* Ba(OH)2·H2O [Pmc21]: DFT (r2SCAN) density 3.70 g/cm³, energy above competing phases -4 meV/atom, cohesive energy 4.11 eV/atom [experimental value: Ba(OH)2(H2O) (phase not stated): density = 3.743 g/cm³ (powder, relative density)]
* IrLa2Ru [I4/mmm], treated as non-magnetic: r2SCAN+rVV10 density 10.64 g/cm³, cohesive energy 5.99 eV/atom, states at Fermi level 0.481 per eV per atom
* FeN2W [P63/mmc]: DFT (r2SCAN) density 11.36 g/cm³, energy above competing phases 78 meV/atom, cohesive energy 5.88 eV/atom, states at Fermi level 0.22 per eV per atom
* Co2Eu2NSi [Immm]: DFT (r2SCAN) density 7.36 g/cm³, energy above competing phases 69 meV/atom, cohesive energy 4.49 eV/atom, states at Fermi level 1.01 per eV per atom
* CsScTe2 [R-3m]: r2SCAN+rVV10 density 5.07 g/cm³, energy above competing phases -34 meV/atom, cohesive energy 3.98 eV/atom
* ILi3O [P63/mmc]: r2SCAN+rVV10 density 3.09 g/cm³, energy above competing phases 89 meV/atom, cohesive energy 3.49 eV/atom
* hexagonal close-packed Rh: DFT (PBE) density 12.12 g/cm³, cohesive energy 5.69 eV/atom, states at Fermi level 1.69 per eV per atom [experimental value: Rh (Fm-3m): cohesive energy = 5.74 eV per atom; Rh (fcc, Fm-3m): density = 12.4 g/cm³ (293 K)]
* Li4Re4O7SeF16 [P1]: r2SCAN+rVV10 density 5.18 g/cm³, energy above competing phases 27 meV/atom, cohesive energy 4.67 eV/atom
* Na2BaMg(PO4)2 [P-3]: DFT (r2SCAN) density 3.90 g/cm³, energy above competing phases -28 meV/atom, cohesive energy 5.34 eV/atom
* Li2Pt [P6/mmm]: DFT (r2SCAN) density 8.68 g/cm³, energy above competing phases -53 meV/atom, cohesive energy 3.50 eV/atom, states at Fermi level 0.22 per eV per atom
* Ba3CaNd8O20Pd4 [Aea2], treated as non-magnetic: DFT (r2SCAN) density 7.25 g/cm³
* Se2TlZr [P-3m1]: r2SCAN+rVV10 density 7.39 g/cm³, cohesive energy 4.65 eV/atom, states at Fermi level 0.393 per eV per atom
* HgMoO4 [C2/c]: DFT (r2SCAN) density 7.24 g/cm³, energy above competing phases -63 meV/atom, cohesive energy 4.49 eV/atom
* B4Ir3Li [P63/m]: DFT (r2SCAN) density 12.64 g/cm³, cohesive energy 6.26 eV/atom, states at Fermi level 0.284 per eV per atom
* Ge2Ni2Sr [I4/mmm]: r2SCAN+rVV10 density 6.63 g/cm³, energy above competing phases -17 meV/atom, cohesive energy 4.51 eV/atom, states at Fermi level 0.60 per eV per atom
* PbS2 [I4/mcm]: r2SCAN+rVV10 density 6.42 g/cm³, energy above competing phases 27 meV/atom, cohesive energy 3.51 eV/atom
* HInO2 [Pmn21]: DFT (r2SCAN) density 6.11 g/cm³, energy above competing phases -3 meV/atom, cohesive energy 4.18 eV/atom [experimental value: density = 6.25 g/cm³ (X-ray density)]
* Cu2MgTe2 [P-3m1]: DFT (r2SCAN) density 6.19 g/cm³, energy above competing phases 113 meV/atom, cohesive energy 3.16 eV/atom
* AsCaCu [P63/mmc]: DFT (r2SCAN) density 4.98 g/cm³, energy above competing phases -87 meV/atom, cohesive energy 3.90 eV/atom
* As2BaNi2 [P4/mmm]: DFT (r2SCAN) density 6.76 g/cm³, energy above competing phases 80 meV/atom, cohesive energy 4.08 eV/atom, states at Fermi level 0.37 per eV per atom
* O4PbSi [I41/amd]: DFT (r2SCAN) density 7.13 g/cm³, energy above competing phases 131 meV/atom, cohesive energy 5.00 eV/atom
* Lu2AsTe [R-3m]: DFT (PBE) density 9.04 g/cm³, cohesive energy 4.77 eV/atom, states at Fermi level 0.37 per eV per atom
* Bi2Pd2Pt7Te6 [R3m]: r2SCAN+rVV10 density 12.03 g/cm³, energy above competing phases 27 meV/atom, cohesive energy 4.54 eV/atom, states at Fermi level 0.37 per eV per atom
* B4IrZr [Cmmm]: DFT (r2SCAN) density 9.34 g/cm³, energy above competing phases 66 meV/atom, cohesive energy 6.82 eV/atom, states at Fermi level 0.34 per eV per atom